At the r2SCAN+rVV10 level, an O atom (in C3H6O; bonded to C, and to Si of the surface) of reacted acetone (turned into C4H9O (with CH3 from the slab, on Si)) on amorphous SiO₂ bearing 4.1 silicon-bound CH₃ groups per square nanometer (coverage 0.69 per nm²) (remark: one small patch, and a learned potential made the glass; other products may be lower) shows a bond length O-C of 1.45 Å, a bond length O-Si (to the surface) of 1.62 Å and a height above the adsorbate-free surface's top heavy atom of -0.5 Å.
According to r2SCAN+rVV10, an O atom (in CO; bonded to C) of reacted W(CO)6 (split into C5O5W (on Co) and CO (on Co)) on adsorbate-free Co(0001) (coverage 1.19 per nm²) (remark: other products may be lower) has a bond length O-C of 1.15 Å and a height above the adsorbate-free surface's top heavy atom of 3.0 Å.
At the r2SCAN+rVV10 level, an O atom (in C5O5W; bonded to C, and to Al of the surface) of reacted W(CO)6 (split into C5O5W (on Al and Ni) and CO (on Ni)) on bare NiAl(110) (coverage 1.08 per nm²) (remark: other products may be lower) shows a bond length O-C of 1.23 Å, a bond length O-Al (to the surface) of 1.97 Å and a height above the adsorbate-free surface's top heavy atom of 2.0 Å.
According to r2SCAN+rVV10, an O atom (in C2H5O; bonded to C, and to 3 Ru of the surface) of reacted MeCHO (turned into C2H5O (with H from the slab, on Ru)) on Ru(0001) surface with a monolayer of hydrogen adsorbed at fcc hollow sites (coverage 0.99 per nm²) (remark: other products may be lower) has a bond length O-C of 1.43 Å, a shortest bond length O-Ru (to the surface) of 2.12 Å, a longest bond length O-Ru (to the surface) of 2.14 Å and a height above the adsorbate-free surface's top heavy atom of 1.5 Å.
At the HSE06 at r2SCAN's lattice level, interstitial F next to interstitial O in 4H-SiC [P63mc] (4H polytype, charge +1, Cs symmetry) shows a bond length O-C (at the defect) of 1.384 Å and a bond length F-C (at the defect) of 1.425 Å.
At the r2SCAN+rVV10 level, an O atom (bonded to C, and to 2 Mo of the surface) of intact adsorbed MeCHO on adsorbate-free Mo(110) (coverage 0.89 per nm²) shows a bond length O-C of 1.43 Å, a shortest bond length O-Mo (to the surface) of 2.08 Å, a longest bond length O-Mo (to the surface) of 2.19 Å and a height above the adsorbate-free surface's top heavy atom of 1.7 Å.
According to r2SCAN+rVV10, an O atom (bonded to C, and to Zn of the surface) of intact adsorbed HCOOH on pristine surface of amorphous InGaZnO₄ (coverage 0.86 per nm²) (remark: one small patch, and a learned potential made the glass; at best metastable, as a reacted form is lower) has a bond length O-C of 1.24 Å, a bond length O-Zn (to the surface) of 2.01 Å and a height above the adsorbate-free surface's top heavy atom of 0.2 Å.
According to r2SCAN+rVV10, an O atom (in CO; bonded to C; accepting an H bond from N) of reacted CO (turned into CH2NO (with NH2 from the slab, on Si)) on β-Si3N4(0001) with 6.0 NH2 and 6.0 NH per nm² (coverage 0.67 per nm²) (remark: other products may be lower) has a bond length O-C of 1.23 Å, a hydrogen-bond length from H to its acceptor (accepted from N) of 2.13 Å and a height above the adsorbate-free surface's top heavy atom of 1.0 Å.
At the r2SCAN+rVV10 level, an O atom (bonded to C, and to Al of the surface; accepting an H bond from O) of intact adsorbed acetylacetone (enol) on amorphous Al₂O₃ surface at a coverage of 7.2 OH per nm² (coverage 0.90 per nm²) (remark: one small patch, and a learned potential made the glass; the surface is metastable, as it has a lower form) shows a bond length O-C of 1.29 Å, a bond length O-Al (to the surface) of 1.96 Å, a hydrogen-bond length from H to its acceptor (accepted from O) of 1.58 Å and a height above the adsorbate-free surface's top heavy atom of -0.1 Å.
According to r2SCAN+rVV10, an O atom (in C2H6HfO2; bonded to C and Hf, and to Hf of the surface) of the adsorbed product of the step O-H* + O-Hf(OMe)3* → (O)2Hf(OMe)2* + MeOH (earlier: Hf(OMe)4 monomer binds at O-H and loses OMe as MeOH) on hydroxylated monoclinic HfO₂(1̄11) surface (2.3 terminal OH/nm², 2.3 bridging OH/nm²) (coverage 0.76 per nm²) (remark: the product may have lower forms) has a bond length O-C of 1.43 Å, a bond length O-Hf of 2.12 Å, a bond length O-Hf (to the surface) of 2.17 Å and a height above the adsorbate-free surface's top heavy atom of 0.4 Å.
According to r2SCAN+rVV10, an O atom (bonded to C, and to Si and Ti of the surface) of intact adsorbed HCOOH on pristine C54 TiSi₂(001) (coverage 0.64 per nm²) (remark: the thin slab distorts; the surface is metastable, as it has a lower form) has a bond length O-C of 1.41 Å, a bond length O-Si (to the surface) of 1.84 Å, a bond length O-Ti (to the surface) of 2.29 Å and a height above the adsorbate-free surface's top heavy atom of 1.5 Å.
At the r2SCAN+rVV10 level, an O atom (bonded to C and Si, and to Cu of the surface; one of 2 alike) of intact adsorbed Si(nPr)(OMe)3 on adsorbate-free Cu(111) (coverage 0.67 per nm²) shows a bond length O-C of 1.44 Å, a bond length O-Si of 1.66 Å, a bond length O-Cu (to the surface) of 2.24 Å and a height above the adsorbate-free surface's top heavy atom of 2.3 Å.
According to r2SCAN+rVV10, an O atom (in C5H7O2; bonded to C, and to Mg of the surface; accepting an H bond from O; one of 2 alike) of reacted acetylacetone (enol) (split into C5H7O2 (on Mg) and H (on O)) on bare MgO(100) surface (coverage 0.71 per nm²) (remark: other products may be lower) has a bond length O-C of 1.26 Å, a bond length O-Mg (to the surface) of 2.03 Å, a hydrogen-bond length from H to its acceptor (accepted from O) of 2.04 Å and a height above the adsorbate-free surface's top heavy atom of 2.1 Å.
According to r2SCAN+rVV10, an O atom (in C5O5W; bonded to C, and to 2 W of the surface) of reacted W(CO)6 (split into C5O5W (on W) and CO (on W)) on adsorbate-free W(110) (coverage 0.88 per nm²) (remark: other products may be lower) has a bond length O-C of 1.38 Å, a shortest bond length O-W (to the surface) of 2.11 Å, a longest bond length O-W (to the surface) of 2.26 Å and a height above the adsorbate-free surface's top heavy atom of 1.7 Å.
At the r2SCAN+rVV10 level, an O atom (in C5H7O; bonded to C, and to Si of the surface) of reacted acetylacetone (enol) (split into C5H7O (on Si) and OH (on Si)) on bare Si(100), with buckled dimers (p(2×2)) (coverage 0.85 per nm²) (remark: other products may be lower) shows a bond length O-C of 1.28 Å, a bond length O-Si (to the surface) of 1.74 Å and a height above the adsorbate-free surface's top heavy atom of 1.1 Å.
According to r2SCAN+rVV10, an O atom (bonded to C, and to Al of the surface) of intact adsorbed HCOOH on bare AlN(101̄0) surface (coverage 1.08 per nm²) (remark: at best metastable, as a reacted form is lower) has a bond length O-C of 1.40 Å, a bond length O-Al (to the surface) of 1.76 Å and a height above the adsorbate-free surface's top heavy atom of 1.7 Å.